Calculated properties

DFT-r2SCAN predicts that Dy4Zr3O12 (P-1) has a valence-band hole effective mass at an angle of 14° to a of 2.2 m_0, a hole effective mass m$_{h}$* at 14° from the (001) normal of 4.8 m_0 and a hole effective mass at 11° from the b axis of 7.0 m_0.

DFT-r2SCAN gives Ba$_{4}$Nb$_{2}$O$_{9}$ (P$\bar{3}$m1) a compression modulus of 85 GPa.

DFT-r2SCAN gives GdNbO$_{4}$ (P2/c) a bulk modulus divided by modulus of rigidity of 2.36, a longitudinal sound velocity of 6.02 km/s, a transverse speed of sound of 3.13 km/s, a mean sound speed of 3.50 km/s, a T$_{Debye}$ of 448 K and a glass limit of κ$_{lat}$ of 1.3 W m⁻¹ K⁻¹.

r2SCAN+U gives Be$_{2}$CsF$_{8}$Mo (R$\bar{3}$) an E$_{hull}$ of 3 meV/atom and a crystallographic density D$_{x}$ of 3.59 g/cm³.